Simulation summary

W_ad on free-standing ML 2H-WS2 at 4% tensile biaxial strain was studied in rev-vdW-DF2 (remark: the adatom has sunk in, nearly as a split interstitial; the same atoms are lower as another defect; not checked against measurements), where its binding energy of the free neutral atom to the sheet (positive if bound) equals 3.61 eV.
Within r2SCAN+rVV10, the band of the symmetric Ti-O stretch of O bonded to three Ti (the lower in wavenumber of 2 such; 11 modes per cell) on TiN(111), with a full layer of O in the places of the next N (0.9 nm² cell) (remark: an idealized termination) is found to have a bond length averaged over the stretching bonds of 1.957 angstrom and a k_∥ (Cartesian, interatomic, along the bond) of 3.6 eV/Å².
one N atom on free-standing graphene with a divacancy rebuilt as three pentagons and three heptagons (at the landing position) was studied in r2SCAN+rVV10, where its ω_max of the guest (harmonic, fixed sheet) equals 1287 1/cm, its harmonic wavenumber ν̃ of the 2nd highest guest mode (rigid membrane) equals 864 1/cm and its ω_harm of the guest (3rd highest mode, frozen sheet) equals 413 1/cm.
The complex of an interstitial N atom and a substitutional P_Mo defect in Mo (Im-3m) (108-atom host supercell, defects separated by 1.73 Å, no host atom adjacent to both, 5 molybdenum atoms next to the nitrogen) was studied in r2SCAN (remark: not checked against measurements; the interaction reaches far, so further shells and periodic images may matter), where its pair binding energy (positive when binding is favorable) equals 0.705 eV.
A N-on-O substitution (N(O)) in HfZrO4 (Pc) (O site, 2 Hf + 1 Zr neighbours at a mean 2.11 Å, net moment 1 μB at charge +2 and 0 μB at charge +1, metastable form at charge +1) was studied in r2SCAN + one-dimensional multiphonon theory with HSE06 coupling (remark: the host also self-traps holes; from an extrapolated curve; such values missed their lab check badly, and real capture can be far faster), where its direct multiphonon-emission cross section for valence-band hole capture at 300 K, q = +1 equals 4.2e-17 cm².
The complex formed by a missing N atom and a Zn-on-Ga substitution (V(N)–Zn(Ga)) in hexagonal GaN (charge +1, spin 1/2, about Cs symmetry, nucleus: Zn with 3 N at 1.95 to 1.96 Å, part of the defect, 3.5 Å from the atom with the most spin) was studied in HSE06 (remark: this charge is never the stable one; the isotropic part lacks core polarization), where its a_iso(⁶⁷Zn) equals -3.73 MHz and its Zn-67 anisotropic HFCC A_dip (A∥ = A_iso + 2A_dip) equals 3.31 MHz.
Within ωB97M-V/C-PCM//B3LYP-D4, B–O bond cleavage in B(OH)F-OSi(OH)3 (a borosilicate glass cluster model) by H2PO4⁻ in aqueous solution (extra explicit waters: 3, etchant: 1 M, mechanism: associative) (remark: this method missed its lab check) is found to have a ΔG(separated reactants → reactant complex) at 25 °C of -2.8 kJ mol⁻¹, a G(adduct intermediate) − G(separated reactants) at 25 °C of -36.6 kJ mol⁻¹, a ΔG(TS2, B–O cleavage + H transfer) vs. separated reactants at 25 °C of 8.3 kJ mol⁻¹ and a ΔG(separated reactants → product complex) at 25 °C of -12.0 kJ mol⁻¹.
the gas-phase formation of AlH(NH2)2 and CH4 from AlH(CH3)(NH2) and NH3 by protonolysis was studied in ωB97X-D3(BJ), where its molar activation entropy from infinitely separated reactants along the singlet reaction path at 1 bar and 298 K equals -141.5 J/(mol K) and its ZPE contribution to ΔH‡ relative to the separated reactants on the singlet surface equals -3.7 kJ mol⁻¹.
A Zn atom (bonded to 4 O; 3.36 Å from the defect) at an O vacancy (charge 0; the missing O was bonded to 3 In; nearest metals In at 1.8 Å, In at 1.9 Å, In at 2.2 Å, Zn at 3.4 Å and Zn at 3.5 Å) in amorphous In-Zn oxide (In:Zn = 5:1) was studied in HSE06 on r2SCAN geometries (remark: such values missed their lab check; a learned potential made the glass; it may ionize in a larger cell; includes a lasting rearrangement of the glass), where its ⁶⁷Zn quadrupole coupling C_Q (eQV_zz/h) equals 14.4 MHz.
An O atom (bonded to N, and to Zr of the surface) of intact adsorbed N2O on bare monoclinic ZrO2(-111) (coverage 0.75 per nm²) was studied in HSE06 ΔSCF on r2SCAN+rVV10 geometries (remark: its lab check passed, but had no case like this; less sure, as electrons probably drifted into a level that the hole pulls down), where its O 1s core-level binding energy (CLBE, from the surface's pre-adsorption vacuum level, aligned to one measured peak) equals 540.96 eV and its O 1s chemical shift referenced to the substrate's own O 1s line equals 5.78 eV.
a Ge vacancy near the relaxed Si0.25Ge0.75(001)/SiO2 interface (in the Si0.25Ge0.75, 9.0 Å away from interface 2, site bonded to 3 germanium and 1 silicon atoms) was studied in HSE06 (remark: one site in one model), where its net magnetic moment (spin only) in charge state 0 equals 0.00 μB and its minimum Si-Ge distance across the vacancy (q = 0) equals 3.06 angstrom.
the gas-phase dissociative electron attachment e⁻ + Cu(Me-amd)2 → Cu(Me-amd)⁻ (rearranged) + Me-amd (Me-amd: N,N'-dimethylacetamidinato) was studied in ωB97M-V//ωB97X-D3(BJ) (remark: not checked against measurements), where its minimum energy thermochemically required for the reaction at 0 K equals 1.99 eV.